[DD-PBE0 on HSE06 geometries] α-quartz SiO2 (P3221), Sn on Si's site next to interstitial Cu, charge 0, spin 1/2, about C1 symmetry, nucleus: O with 1 Si at 1.60 Å and 1 Sn at 1.96 Å, 1.96 Å from the atom with the most spin (remark: this charge is never the stable one): isotropic ¹⁷O hyperfine constant A_iso = -77.0 MHz, anisotropic ¹⁷O hyperfine coupling constant b (A∥ = a + 2b) = -17.2 MHz, ¹⁷O CQ = -4.39 MHz, spin density integrated over the atom's Voronoi cell = 0.099 electrons
[DD-PBE0 on HSE06 geometries] rock-salt magnesia, boron–vacancy defect pair (BMg–VMg), charge 0, spin 1/2, about Cs symmetry, nucleus: O with 6 Mg at 2.08 to 2.14 Å, 2.95 Å from the atom with the most spin, mean of 2 alike (remark: HSE06, which gave the structure, may spread the hole too far): isotropic ¹⁷O hyperfine constant A_iso = -2.76 MHz, anisotropic ¹⁷O hyperfine coupling constant b (A∥ = a + 2b) = -4.51 MHz, ¹⁷O CQ = -0.75 MHz, spin density integrated over the atom's Voronoi cell = 0.024 electrons
[r²SCAN on HSE06 geometries] theta-aluminum oxide, nitrogen–vacancy defect pair (NO–VAl), charge +1, spin 1/2, on the Al site with 4 O at a mean 1.77 Å and the O site with 3 Al at a mean 1.83 Å, about C1 symmetry, nucleus: O with 3 Al at 1.74 to 1.90 Å, 2.63 Å from the atom with the most spin (remark: in a test radical the isotropic part was over 25% off the all-electron value): isotropic ¹⁷O hyperfine constant A_iso = -9.72 MHz, anisotropic ¹⁷O hyperfine coupling constant b (A∥ = a + 2b) = -3.54 MHz
[r²SCAN on HSE06 geometries] monoclinic ZrO2 (P21/c), Ru on Zr's site, charge +2, spin 1, about C1 symmetry, nucleus: O with 1 Ru at 2.03 Å and 3 Zr at 2.23 to 2.40 Å, 2.03 Å from the atom with the most spin (remark: the ground state is unsure; in a test radical the isotropic part was over 25% off the all-electron value): isotropic ¹⁷O hyperfine constant A_iso = -8.49 MHz, anisotropic ¹⁷O hyperfine coupling constant b (A∥ = a + 2b) = 5.14 MHz
[r²SCAN on HSE06 geometries] rutile stannic oxide, rhodium replacing tin (RhSn), charge +1, spin 1, about D2h symmetry, nucleus: O with 1 Rh at 1.95 Å and 2 Sn at 2.14 Å, 1.95 Å from the atom with the most spin, mean of 2 alike (remark: in a test radical the isotropic part was over 25% off the all-electron value): isotropic ¹⁷O hyperfine constant A_iso = -8.55 MHz, anisotropic ¹⁷O hyperfine coupling constant b (A∥ = a + 2b) = -9.14 MHz
[hybrid DFT (HSE06)] anatase TiO2 (I41/amd), Al on Ti's site next to interstitial H, charge +1, spin 1/2, about Cs symmetry, nucleus: O with 3 Ti at 1.92 to 1.99 Å, 2.73 Å from the atom with the most spin, mean of 2 alike (remark: a lower, rearranged state exists): isotropic ¹⁷O hyperfine constant A_iso = -8.10 MHz, anisotropic ¹⁷O hyperfine coupling constant b (A∥ = a + 2b) = -6.05 MHz, ¹⁷O CQ = -1.18 MHz, η_EFG = 0.73, spin density integrated over the atom's Voronoi cell = 0.034 electrons, s-orbital spin population in the atom's PAW sphere = 0.001 electrons
[r²SCAN on HSE06 geometries] monoclinic HfO2 (P21/c), vanadium (V, which isn't a vacancy) on Hf's site, charge -1, spin 1, about C1 symmetry, nucleus: O with 2 Hf at 2.02 to 2.08 Å and 1 V at 2.05 Å, 2.05 Å from the atom with the most spin (remark: in a test radical the isotropic part was over 25% off the all-electron value): isotropic ¹⁷O hyperfine constant A_iso = 0.88 MHz, anisotropic ¹⁷O hyperfine coupling constant b (A∥ = a + 2b) = -1.38 MHz
[hybrid DFT (HSE06)] ordered Hf₀.₅Zr₀.₅O₂ (Pc), gallium–yttrium defect pair (GaHf–YHf), polar orthorhombic phase, Hf and Zr in alternate (001) planes, charge -1, spin 1/2, about C1 symmetry, nucleus: O with 1 Zr at 2.06 Å, 1 Hf at 2.10 Å and 1 Y at 2.15 Å, 2.92 Å from the atom with the most spin (remark: a lower, rearranged state exists): isotropic ¹⁷O hyperfine constant A_iso = -3.96 MHz, anisotropic ¹⁷O hyperfine coupling constant b (A∥ = a + 2b) = -3.70 MHz, ¹⁷O CQ = 1.42 MHz, η_EFG = 0.87, spin density integrated over the atom's Voronoi cell = 0.020 electrons, s-orbital spin population in the atom's PAW sphere = 0.001 electrons
[DD-PBE0 on HSE06 geometries] beta-gallium(III) oxide (C2/m), hafnium–vacancy defect pair (HfGa–VGa), charge -1, spin 1/2, on the Ga site with 4 O at a mean 1.84 Å and the Ga site with 4 O at a mean 1.84 Å, about Cs symmetry, nucleus: O with 2 Ga at 1.98 to 1.99 Å, with the most spin (remark: this charge is never the stable one): isotropic ¹⁷O hyperfine constant A_iso = -47.2 MHz, anisotropic ¹⁷O hyperfine coupling constant b (A∥ = a + 2b) = -136 MHz, ¹⁷O CQ = -14.8 MHz, spin density integrated over the atom's Voronoi cell = 0.938 electrons
[r²SCAN on HSE06 geometries] zirconium orthosilicate (I4₁/amd), aluminum–hydrogen defect pair (Al_Si–Hᵢ), charge -1, spin 1/2, about C1 symmetry, nucleus: O with 1 Si at 1.61 Å and 2 Zr at 2.17 to 2.19 Å, 2.17 Å from the atom with the most spin (remark: this charge is never the stable one; in a test radical the isotropic part was over 25% off the all-electron value): isotropic ¹⁷O hyperfine constant A_iso = 0.99 MHz, anisotropic ¹⁷O hyperfine coupling constant b (A∥ = a + 2b) = -1.35 MHz
[hybrid DFT (HSE06)] hafnon (hafnium orthosilicate), aluminum–vacancy defect pair (AlSi–VO), charge 0, spin 1/2, about Cs symmetry, nucleus: O with 1 Si at 1.65 Å and 2 Hf at 2.15 to 2.24 Å, 3.85 Å from the atom with the most spin: isotropic ¹⁷O hyperfine constant A_iso = -13.5 MHz, anisotropic ¹⁷O hyperfine coupling constant b (A∥ = a + 2b) = -2.16 MHz, spin density integrated over the atom's Voronoi cell = 0.052 electrons, s-orbital spin population in the atom's PAW sphere = 0.001 electrons, p-orbital spin population in the atom's PAW sphere = 0.006 electrons
[r²SCAN on HSE06 geometries] wurtzite ZnO (P63mc), Ir on Zn's site, charge +1, spin 1, about Cs symmetry, nucleus: O with 4 Zn at 1.95 to 1.97 Å, 4.97 Å from the atom with the most spin, mean of 2 alike (remark: in a test radical the isotropic part was over 25% off the all-electron value): isotropic ¹⁷O hyperfine constant A_iso = -3.04 MHz, anisotropic ¹⁷O hyperfine coupling constant b (A∥ = a + 2b) = -0.58 MHz